DFT results

C8H10F2N6O3 [P-1]
functional: r2SCAN with spin–orbit coupling
energy separation of the spin-split valence bands: 0.00 meV
k-linear spin-splitting coefficient of the valence band: 0.00 eV Å
spin splitting ΔCB: 0.00 meV
conduction-band spin-splitting coefficient α: 0.00 eV Å

SrMgAuGa2 [Imm2]
functional: r²SCAN
bulk elastic modulus: 61 GPa

Hf4GaC2Te [P-6m2]
functional: r²SCAN
spectral width of the indefinite-permittivity range: 0.00 eV
average interband dielectric loss factor ε″ over the 800–2500 nm band: 33

Ho4CoCd [F-43m]
functional: r²SCAN
Re(ε) at 633 nm: -0.18
imaginary part of the dielectric function at 633 nm: 18

La2RuPt3P4 [P-4m2]
functional: r²SCAN
G-modulus: 62.9 GPa
modulus of elasticity in tension: 166 GPa
Poisson's coefficient ν: 0.32
density: 10.2 g/cm3
modulus of hydrostatic compression: 154 GPa
universal elastic anisotropy (AU): 0.31

PdPt4Sb [P-1]
functional: r²SCAN
N(EF): 0.72 per eV per atom

AgGaTeSe [I212121]
functional: r2SCAN+rVV10
bulk elastic modulus: 52 GPa

Mg2CuGe2 [C2/m]
functional: r²SCAN
average interband dielectric loss factor ε″ over the 800–2500 nm band: 15

Sr6Ga5N [R-3c]
functional: r²SCAN
EFG Vzz (Sr): -5.64 ×10²¹ V/m²
EFG asymmetry parameter η at the Sr site: 0.46
magnitude of CQ(Sr): 41.6 MHz
frequency of the uppermost Sr NQR line: 6.81 MHz
EFG Vzz (N): 0.56 ×10²¹ V/m²
EFG asymmetry parameter η at the N site: 0.00

Tl3Pr2AcS6 [C2/m]
functional: r2SCAN+rVV10
volume per atom: 29.0 Å3/atom

Na5LaW4O16 [I41/a]
functional: r²SCAN
mean Bader charge on sodium atoms: 0.90 e
mean Bader charge on lanthanum atoms: 2.29 e
mean Bader charge on tungsten atoms: 2.95 e
mean Bader charge on oxygen atoms: -1.16 e

Ti2AuAl2 [P4/mbm]
functional: r²SCAN
E_f: -0.44 eV per atom